Calculated properties

At the PET-OMat-S (machine-learned potential) level, a (110)-oriented Cl2 Cs1 Rb1 surface (P4/mmm) (13.5 Å film) shows an E_surf of 0.1 J/m².
At the PET-OMat-S (machine-learned potential) level, NaIn3 (Fm-3m) (remark: doubtful: the cell and its end members may not have kept one structure) shows a ΔH_mix from the Im-3m end members Na and In of -113.7 meV atom⁻¹.
According to PBEsol, a germanium-for-aluminum substitution (GeAl) in a sheet of Al1 Cl3 (25% Ge) has an ionization potential (IP) of 6.3 eV.
According to PET-OMat-S (machine-learned potential), Ir1 Ni1 Si2 (Pmn2_1) has a cell volume per atom of 14 Å^3/atom.
At the LDA level, C1 Ge2 Si2 Sn1 (Imm2) shows a lowest zone-centre optic mode frequency (negative when imaginary) of 104.0 1/cm.
At the MACE-MPA-0 (machine-learned potential) level, a neutral silicon-on-platinum antisite (SiPt) in Pt2 Si3 (P6_3/mmc) (40-atom cell, Pt-rich) shows a formation energy E_f of 3.1 eV.
At the HSE06@PBE level, a 2D sheet of Bi4 S1 Se5 (C2/m) (1 layer) shows an EA of 4.8 eV.
At the PBE level, a (001)-oriented Ca1 O4 W1 surface (I4_1/a) (8.6 Å film) shows an ionization potential (IP) of 7.6 eV.
At the PBE level, a (010)-oriented Hf3 O8 Zr1 surface (Immm) (6.9 Å film) shows an EA of 3.4 eV.
At the LDA level, a sheet of Y2Se3 (R-3m) (3 layers) shows an ionization potential (IP) of 6.6 eV.
At the LDA level, a neutral selenium-on-tellurium antisite (SeTe) (6-fold site) in Ge2 Pb1 Se1 Te2 (P3m1) (24-atom cell, from the pure elements) (remark: doubtful: it includes the strain energy of another functional's geometry) shows a formation energy E_f of 0.0 eV.
According to PBE, a silver-for-cadmium substitution (AgCd) in Cd1 Lu2 S4 (I4_1/amd) (1 in 4) (remark: doubtful) has a cell spin magnetic moment of 0.193 μ_B and a maximum atom-resolved spin moment of 0.033 μ_B.